Q: What does TASK on r2SCAN geometries give for P63mc 4H-SiC with 2.78% Cd occupancy of the C sublattice (1.3×10²¹ cm⁻³) (periodic array of neutral dopants, site beside 4 Si (hexagonal), at the undoped r2SCAN lattice, site symmetry 3m, no spin-orbit coupling) (remark: not checked against measurements; another form is close in energy, and other methods may prefer it)?
A: The computed mean energy of the lowest impurity band in the gap (above the valence band edge) is 1.80 eV, the computed bottom of the lowest impurity band in the gap (above the valence band edge) is 1.66 eV, the computed top of the lowest impurity band in the gap (above the valence band edge) is 1.87 eV, the filling of the lowest impurity band in the gap is 100 %, the share on Cd of the lowest impurity band in the gap is 30 % and the share on Cd's neighbors of the lowest impurity band in the gap is 28 %.